hybrid DFT (HSE06) predicts that a Ni substitutional (NiSi) in Si (remark: this method missed its lab check on levels) has a ZPL energy for hole capture by the -1 charge state of 0.60 eV.

DD-RSH-CAM gives an Au dopant on a Ga site (AuGa) in CuAu-ordered GaAlAs2 in P-4m2, No. 115 (atomically ordered alloy) an E_ZPL (electron capture, initial charge -1) of 1.02 eV, a Franck-Condon shift d_FC for capture of an electron by a center of charge -1 of 0.13 eV, a mean phonon energy ħω for electron capture at q = -1 of 32 meV, a Huang–Rhys factor S (lower bound, electron capture, q = -1) of 4.2, a classical energy barrier to non-radiative electron capture by the defect in charge state -1 of 1.45 eV and a photoluminescence peak energy for radiative recombination of a conduction-band electron with the defect in charge state -1 of 0.88 eV.

r2SCAN with HSE06 band edges gives the W interstitial (W_i) in HfO2 in P4_2/nmc, No. 137 (remark: a lower state may be missing) a ZPL energy for hole capture by the +3 charge state of 3.21 eV, a relaxation energy for hole capture in charge state +3 of 1.50 eV, a mean phonon energy E_ph for capture of a hole by the +3 charge state of 50 meV, a lower bound to the Huang-Rhys S factor for hole capture at a centre in charge state +3 of 29.8, a classical nonradiative hole-trapping barrier (defect charge +3 before capture) of 0.49 eV and a full width at half maximum of the emission band at 300 K for hole capture at charge +3 of 0.75 eV.

r2SCAN with HSE06 band edges predicts that an As dopant on an O site (AsO) in HfZrO4 in Cmmm, No. 65 (4g site, 1 × Hf + 2 × Zr at avg. 2.10 Å) (remark: this method missed its lab check on levels) has a ZPL energy for hole capture by the -1 charge state of 2.81 eV, a relaxation energy for hole capture in charge state -1 of 0.93 eV, a mean phonon energy E_ph for capture of a hole by the -1 charge state of 55 meV, a lower bound to the Huang-Rhys S factor for hole capture at a centre in charge state -1 of 16.8, a classical nonradiative hole-trapping barrier (defect charge -1 before capture) of 0.95 eV and a full width at half maximum of the emission band at 300 K for hole capture at charge -1 of 0.60 eV.